First-principles data

r²SCAN gives a neutral Ta vacancy in TaNb4Ga3 [C2/c] (32-atom cell, from the pure elements) a defect formation enthalpy ΔH_f of 2.48 eV. TASK predicts that a 2D slab of monoclinic LiCrBr4 [P2/m] (3-layer-thick film) has an ionisation energy of 6.82 eV. HSE06 predicts that the V_Si^{0} defect (site 1 of 3) in orthorhombic ordered Ge0.4Si0.6C [Imm2] (50-site supercell) has an electronic density of states near the Fermi level (within about 0.4 eV) of 0.110 states/eV per atom. r²SCAN gives In substituting for Ag in AgNCO [R-3] (1 in 6) a substitution energy E_sub of -0.03 eV.